Computed values

When the (11-20) surface of B2NP (R3m) (7.2 Å film) is calculated with DFT (PBEsol), the surface formation energy is 0.7 J m-2.
We ran DFT (PBE) on Rh2CdPb3 (1 1 0) (Fmm2, #42) (5.0 Å thick film) and found that its average nearest-neighbor distance is 2.697 Å, its z_max − z_min of the slab's atomic positions is 5.466 Å and its separation of the closest pair of atoms is 2.650 Å.
We ran DFT (LDA) on TiMoC (I-4m2) (remark: doubtful: it includes the strain energy of another functional's geometry) and found that its E_form is -0.4 eV atom⁻¹.
We ran SCAN on dhcp aluminum (0001) (7.1 Å thick film) (remark: doubtful) and found that its electron work function is 3.8 eV. In experiments on Al (Fm-3m), the work function is 4.28 eV (clean metal electrode).